| compound | symmetry | system | method | remark | result |
|---|---|---|---|---|---|
| K2AuH5 | I4mm | - | GGA-PBEsol | - | lowest q = 0 optical phonon frequency ν_opt (minus sign if imaginary) 86.33 cm⁻¹; direction-averaged optical dielectric constant 3.457; directionally averaged long-wavelength refractive index 1.859 |
| Zr2AlSb3 | P-4m2 | - | r²SCAN | - | theoretical E_gap 0.00 eV |
| Al4TiGeO10 | Amm2 | - | LDA | - | hole effective mass m_h* harmonically averaged over directions 1.291 m₀ |
| CuZnHgBTe4 | I-4 | - | LDA | - | cell volume per atom 25.4 Å^3/atom |
| BeInAlS4 | I-4 | - | GGA-PBEsol | doubtful | hole effective mass m_h* harmonically averaged over directions 0.585 m₀ |
| Cd2Si2AsP3 | C2 | - | evGW@r2SCAN | - | theoretical smallest direct gap 1.858 eV |
| BaPdAu2 | R-3m | - | HSE06 | - | lowest q = 0 optical phonon frequency ν_opt (minus sign if imaginary) 47.46 cm⁻¹ |
| Na2TlInBr4 | P2/m | uniaxially strained by +1.5% along [100] | LDA | - | elastic strain energy 0.313 meV/atom; uniaxial stress (+ tensile, − compressive) 0.237 GPa |